When InVO₃ in R3c (uniaxial strain ∥ [0001]: -1.2%) is calculated with PET-OMat-S (machine-learned potential), the energy relative to the unstrained structure is 0.931 meV atom⁻¹ and the longitudinal stress in uniaxial tension (+) or compression (−) is -1.816 GPa.

When HfWN₂ in P6̄m2 (under uniaxial strain of +3% in the [11̄00] direction, other dimensions fixed) is calculated with PET-OMat-S (machine-learned potential), the energy relative to the unstrained structure is 11.98 meV atom⁻¹ and the longitudinal stress in uniaxial tension (+) or compression (−) is 11.31 GPa.

We ran PET-OMAD-S (machine-learned potential) on YRu₃Si₂ in P6/mmm ((0001) biaxial strain, ε∥ = -3%, ε⊥ = 0) and found that its energy relative to the unstrained structure is 36.66 meV atom⁻¹ and its average in-plane stress (tensile positive) is -13.48 GPa.

We ran PET-OMat-S (machine-learned potential) on a nanosheet of GeSe (isotropic in-plane strain of -1.5%) and found that its energy relative to the unstrained structure is 3.152 meV atom⁻¹ and its mean in-plane stress (σxx + σyy)/2 (negative in compression) is -0.825 N/m.